## CuPTe3 in Cmc21, on the lattice of CuAsTe3
DFT-PBEsol results
D(E) averaged from about 0.2 eV below to about 0.2 eV above E_F: 0.125 states/eV per atom

## LuSi₂ in I4₁/amd
DFT-PBEsol results
calculated bandgap energy: 0.00 eV

## Cd5BeS3Te3 in Cm, -1.2% biaxial strain in the (001) plane
DFT-PBEsol results
electron band mass: 0.12 m_0

## OsHBr₂Cl₄ in C2/m, (100) in-plane biaxial strain of -3%, no out-of-plane cell relaxation
DFT (LDA) results
remark: doubtful: the gap is so narrow that the bands may be crossed or inverted
calculated bandgap energy: 0.02 eV